First-principles data

compound  case  theory  remark  result
the reaction ZrCpCl3* + H* → ZrCl3* + CpH* on Al-terminated D023-ZrAl3(110)  -  r2SCAN+rVV10//rev-vdW-DF2  the same calculation in rev-vdW-DF2 missed its lab check; only an estimate, as no saddle converged  E_a relative to separately adsorbed reactants 2.09 eV
inward diffusion of P at the Ir(100) surface  1.7 P atoms/nm², from its most stable site up to 2.15 Å deep to that 2.15 to 4.3 Å deep  rev-vdW-DF2  not checked against measurements; the real surface reconstructs, unlike this one; a host atom moved far off its site; the saddle leads to a state with a displaced host atom  kinetic prefactor (300 °C) 4.5e+12 s⁻¹
HfSSe-on-ZrS₂ bilayer, AbC AbC stacked, with the HfSSe layer ordered Se-Hf-S upward  stacking order: bottom → top, anions: uppercase, in-plane lattices: strained to match  optB86b-vdW  not checked against measurements  Δφ (electrostatic potential in vacuum, above minus below) 45.5 mV; interlayer shear mode (SM) frequency for rigid layers 19.2 1/cm; interlayer breathing mode of rigid layers 35.9 1/cm
(111) surface of SrF₂  reaction Sr* + 2 F* + 2 HI(g) → Sr vacancy + SrI2(g) + 2 HF(g) at a top Sr atom (originally bonded to 7 F), in-plane supercell area: 1.29 nm2  r2SCAN+rVV10  this method missed its lab check on which materials etch  overall reaction energy per atom removed 6.00 eV